Calculated properties

HSE06 on r2SCAN+rVV10 geometries run on antipolar Pbca phase of HfO2 with Mg substituted on 3.12% of the cation sites and 1.56% of the O sites vacant for charge compensation, clamped to the polar phase's (001) plane at -1% biaxial strain, in its own lowest orientation, one quasi-random Hf31MgO63 cell (remark: not checked against measurements) finished: calculated band gap (counting any defect levels) = 5.47 eV
B3LYP-D4/C-PCM run on second transition state in the aqueous cleavage of the Si-N bond of Si(NH2)3-NHSiH3 (a cluster model of silicon nitride) by H2O2 (keeping its O-O bond), 3 further explicit waters, etchant at 1 mol/L, associative path; at this point: H transfer finished: Si(central)–N(leaving) bond length = 1.908 Å, unsigned wavenumber of the imaginary mode = 923 cm⁻¹
r2SCAN+rVV10 run on V adatom on a free-standing 1T-SnS2 monolayer containing a single top-layer S vacancy, where it lands from above finished: QB(V) = 1.19 e, site-projected moment of V (Hirshfeld scheme) = 1.27 μB, total spin moment M_tot = 1 μB, d_min(V–S) = 2.19 Å, d_min(V–Sn) = 2.64 Å
RPBE//rev-vdW-DF2 run on decomposition of surface-bound SiH3CH3 to surface-bound CH3 and SiH3 on silicon-terminated CoSi2(111) (remark: the reactant is unbound in this method, so this means little) finished: forward barrier Ea,fwd, referenced to the adsorbed reactant = 1.96 eV
transition-state theory on ωB97M-V//r2SCAN+rVV10 run on H-terminated Si(100)-(2×1), one H per dimer atom, etch step (*Ge)(*Si)(*SiH)SiF + HF(g) + H2O(g) → (*Ge)(*Si)SiF2 + *SiH2 + H2O(g) (HF breaking the Si-Si dimer bond, with H2O as the proton's relay; Ge in place of one of the site's Si neighbours), 1.18 nm² cell (remark: r2SCAN+rVV10 missed its lab check on barriers) finished: lg(k/s⁻¹) at 25 °C, reactant already adsorbed = -6.6, lg(k/s⁻¹) at 250 °C, reactant already adsorbed = 1.0, lg(k/s⁻¹) at 600 °C, reactant already adsorbed = 4.9
r2SCAN+rVV10 run on pristine (100) surface of TiN, 1,2,4-triazole adsorbed, 1.16 nm² cell finished: closest N···Ti contact, N of the molecule to Ti of the surface = 2.24 Å, closest H···N contact, H of the molecule to N of the surface = 2.14 Å, total Bader charge of the adsorbed molecule = -0.03 e
ωB97M-V//ωB97X-D3(BJ) run on the gas-phase dissociation Mo(EtCp)H2 → MoH2 + EtCp (remark: not checked against measurements) finished: energy required to break the bond at T = 0 K = 3.50 eV
LAK run on Cu3Ti-type Cu3Sn, with the a axis shorter than b (remark: not checked against measurements) finished: areal ballistic conductance for transport normal to the (111) plane = 0.779 ×10¹⁵ S/m², direction-averaged specific Sharvin conductance = 0.772 ×10¹⁵ S/m²
transition-state theory on HSE06-D3(BJ)//r2SCAN+rVV10 run on amorphous Ta2O5 with 4.7 OH per nm², reaction MoO2Br2 → MoO2Br* + Br*, 1.27 nm² cell, gas at 10 Pa (remark: r2SCAN+rVV10 missed its lab check on sticking probabilities; a higher saddle may lie on the way; includes a surface proton's move; one patch of a glass that a learned potential made; other bonds change too; the saddle may be that of another motion; the slab has a lower form; with estimated vibrations) finished: log10 of the surface reaction rate constant relative to the adsorbed state, k in s⁻¹, T = 250 °C = 11.6
r2SCAN-D4//ωB97X-D3(BJ) run on reactant complex (RC) of the protolysis ZrF4(g) + HCOOH(g) → Zr(HCOO)F3(g) + HF(g), singlet (remark: not checked against measurements) finished: 298 K enthalpy referenced to the isolated reactants = -91.5 kJ/mol
r2SCAN on r2SCAN+rVV10 geometries run on bare (0001)-oriented cobalt surface, O atom (bonded to Mo, and to Co of the surface) of intact adsorbed MoO2Cl2, coverage 1.19 per nm² (remark: partly dissociated, with a bond stretched by over 18%; at best metastable, as a reacted form is lower) finished: ground-state partial charge on O from Bader analysis = -0.89 e, q_Bader(O) with the core hole (hole charge included) = -0.66 e, change in adsorbate Bader electron population from the ground state to the core-hole state (overestimates electron transfer) = 0.89
ωB97X-D3(BJ) run on gaseous Mo(NtBu)Me2, name: (tert-butylimido)dimethylmolybdenum finished: zero-point energy EZP = 5.328 eV
optB88-vdW//rev-vdW-DF2 run on the reaction Mo((CH3)3CN)2(N(CH3)2)2* + H* → Mo((CH3)3CN)2(N(CH3)2)* + HN(CH3)2* on Mo(111) (remark: this method puts whole depositions too far uphill) finished: reaction energy at infinite separation of the adsorbed species = -1.26 eV
DFT (r2SCAN) run on InGaZnO4 in the amorphous phase, O atom (bonded to 1 Ga and 2 Zn; 3.68 Å from the defect) at an O vacancy (charge +2; the missing O was bonded to 2 Ga and 1 Zn; nearest metals Ga at 2.3 Å, Zn at 2.6 Å, Ga at 3.0 Å, Ga at 3.4 Å and Zn at 3.4 Å) (remark: such values missed their lab check; a learned potential made the glass) finished: ¹⁷O quadrupolar coupling constant C_Q = 5.46 MHz, quadrupole asymmetry parameter η = 0.54
TASK on r2SCAN geometries run on 4H-SiC (P63mc) at a substitutional Te doping level of 3.8×10²⁰/cm³ (0.781% of Si lattice sites), periodic array of neutral dopants, site beside 4 C (hexagonal), at the undoped r2SCAN lattice, site symmetry 3m, no spin-orbit coupling (remark: not checked against measurements; another form is close in energy, and other methods may prefer it) finished: electron–dopant coupling strength (RMS matrix element × cell volume, Δk = 1.18 Å⁻¹, 0.00 eV from the CB edge) = 62 eV Å³
hybrid DFT (HSE06) run on V_O near the a-HfO2/a-In3GaZn2O8 interface, 2.5 Å into the amorphous In3GaZn2O8 from interface 1, at a site bonded to 3 In + 1 Zn (remark: one site in one model; a lower structure may be missing; this method missed its lab check) finished: effective U for charge state +1 = -0.28 eV